Computed values

rev-vdW-DF2 predicts that a Nb-for-Mo substitution (next to 2 S, 3 Se and 1 Te) in Mo4S2Se5Te (Pm) (1/16 substitution) (remark: doubtful: it includes the strain energy of another functional's geometry) has a ΔE_sub of -0.79 eV.
r²SCAN gives the (10-11) surface of Mg4YCu2 (R-3m) (12.2 Å film) a mean nearest-neighbour (NN) spacing of 2.663 angstrom, a vertical distance between the film's topmost and bottommost nuclei of 11.41 angstrom and a shortest interatomic distance d_min of 2.547 angstrom.
Experiment gives undoped AgGaSe2 (chalcopyrite, I-42d) a band gap of 1.8 eV (298 K, direct). HSE predicts that a Nb-for-Ga substitution in chalcopyrite silver selenogallate (I-42d) (1/8 substitution) (remark: doubtful) has a computed largest spacing between adjacent energy levels near the Fermi level of 0.617 eV.
r2SCAN+SOC predicts that a neutral Ta vacancy (next to 4 Al and 8 Ta) in Ta2Al (I41/amd) (24-atom cell, Al-rich) (remark: doubtful: it includes the strain energy of another functional's geometry) has a formation energy E_f of 2.51 eV.
MS1 predicts that a free-standing 2D crystal of MoSSe (R3m) (thickness of 4 layers) has a computed direct gap E_g,dir of 1.585 eV.
r2SCAN+D3(BJ)-ATM predicts that the (11-20) surface plane of CsCdTlCl6 (P312) (13.6 Å thick film) has an E_vac − E_VBM of 7.52 eV.
Measurements on bulk ZrNi2Sn (Heusler, Fm-3m) find a band gap of 0 eV (a metal, no gap). HSE gives the (10-10) surface of ZrNi2Sn (P63/mmc) (7.3 Å film) a computed band-gap energy of 0.00 eV.
DFT-LDA predicts that a neutral Pt vacancy (next to 5 Pt and 5 Ti) in Ti3Pt5 (P4/mmm) (32-atom simulation cell, Pt-rich chemical potentials) (remark: doubtful: it includes the strain energy of another functional's geometry) has a formation energy E_f of 2.26 eV.
HSE12s predicts that the (110) surface plane of magnesium boronitride (Mg3BN3) (P4/mmm) (4.4 Å thick film) has a computed direct gap E_g,dir of 2.375 eV.
HSE12s gives the (010) surface plane of ScHfAu4 (C2/m) (5.3 Å thick film) a vacuum work function of 4.10 eV.
r²SCAN predicts that a neutral Al antisite on the Zn site (site 2 of 3) in ScZn3AlO6 (R3m) (33-atom supercell) has an average nearest-neighbor outward relaxation at the defect site of -0.172 angstrom and a maximum host-atom displacement of 0.229 angstrom.
OFR2 predicts that the (010) surface plane of PdAuBi4 (P21/c) (13.6 Å thick film) has a computed band-gap energy of 0.00 eV.